Formula, System, Functional, Remark, "Lattice thermal conductivity suppression (1 − κ_L/κ_L,0) at 300 K [%]", 300 K thermal resistivity rise due to defects [m K/kW]
zinc-blende Ge₀.₅Si₀.₅, "In-on-Si substitution (InSi), ordered model, q = -1, n_def = 1×10²⁰ cm⁻³, without phonon-carrier scattering", r2SCAN + T-matrix and Boltzmann transport, "this method missed its lab check on dopants that give free carriers; the real, disordered material conducts heat much less well", 63, 13
w-aluminum nitride, "B-on-Al substitution (BAl), charge state 0, defect concentration 1×10²⁰ cm⁻³, orientational average", HSE06 (partly with r2SCAN force constants) + T-matrix and Boltzmann transport, the same calculation in r2SCAN missed its lab check, 24, 0.95